Simulation summary

Task: estimate the r²SCAN+rVV10 result for Rb2MnS2 in Ibam (at 300 K).
Answer: phonon frequency below which 50% of the heat is carried for a grain size of 100 nm 40 cm-1 and phonon frequency below which 90% of the heat is carried for a grain size of 100 nm 139 cm-1

Q: What does r2SCAN meta-GGA give for Cu2FeSnSe4 in I-42m?
A: The vibrational Helmholtz free energy at 50 K is 26 meV per atom, the vibrational Helmholtz free energy at 100 K is 21 meV per atom, the vibrational Helmholtz free energy at 200 K is -3 meV per atom, the vibrational Helmholtz free energy at 298 K is -37 meV per atom, the vibrational Helmholtz free energy at 600 K is -185 meV per atom and the vibrational Helmholtz free energy at 1000 K is -442 meV per atom.